[r²SCAN] TaPd2Pt4 in C2/m: elastic constant (C11) = 339 GPa, elastic constant (C12) = 219 GPa, elastic constant (C13) = 180 GPa, elastic constant (C22) = 324 GPa, elastic constant (C23) = 220 GPa, elastic constant (C33) = 373 GPa